DFT results

Within PW91, Ge substituting for Ga (Ge_Ga) (4-fold site) in C₂GaV (P3m1) (1 in every 8 substituted) is found to have a DOS within ~0.4 eV of E_F of 0.380 states/eV per atom.
Within r2SCAN, a neutral Pd-on-Pt antisite defect (Pd_Pt) in PdPtSi (I4̄m2) (24-atom simulation cell) is found to have a DOS within ~0.4 eV of E_F of 0.403 states/eV per atom.
Within PBE, Pb substituting for Zr (next to 6 N) in Zr3CN2 (P-3m1) (1 in 12) is found to have a DOS within ~0.4 eV of E_F of 0.245 states/eV per atom.
Cs at a substitutional site (Cs_Sr) in body-centered cubic strontium (doped with 6.25% cesium) was studied in PBE (remark: doubtful: the average over energy may be far from the value at the Fermi level itself, and can even change the other way), where its DOS within ~0.4 eV of E_F equals 1.017 states/eV per atom.
Within PBEsol, Sb substituting for Pt in LiPtF6 (R-3) (1 in 4) (remark: doubtful) is found to have a DOS within ~0.4 eV of E_F of 0.461 states/eV per atom.
Within AM05, Zn substituting for Si (Zn_Si) (next to 3 Ni and 6 Pd) in GeNi₃Pd₃Si₂ (P3) (1 in every 6 substituted) is found to have a DOS within ~0.4 eV of E_F of 0.373 states/eV per atom.
Within LDA, PtPdGeSi (Pmn21) is found to have a DOS within ~0.4 eV of E_F of 0.277 states/eV per atom.
Within PBEsol, a neutral Mn-on-Nb antisite defect (Mn_Nb) in ordered Ta₀.₅Nb₀.₅Mn₂ (F4̄3m) (24-atom simulation cell) is found to have a DOS within ~0.4 eV of E_F of 1.414 states/eV per atom, a spin polarisation in the vicinity of the Fermi level of -5.40 % and a maximum site-projected spin moment of 2.709 μB.